Computed values

formula & case & functional & remark & total ionization cross section at an incident electron energy of 50 eV [Å²] & total ionization cross section at an incident electron energy of 70 eV [Å²] & total ionization cross section at an incident electron energy of 100 eV [Å²] & total ionization cross section at an incident electron energy of 200 eV [Å²] & total ionization cross section at an incident electron energy of 500 eV [Å²] & total ionization cross section at an incident electron energy of 1000 eV [Å²] \\
\hline
gaseous SnH2(NHMe2) & name: (dimethylamine)dihydridotin & binary-encounter-Bethe (BEB) theory on Hartree-Fock orbitals with an ωB97M-V threshold & not checked against measurements & 13.1 & 13.3 & 12.5 & 9.47 & 5.38 & 3.22 \\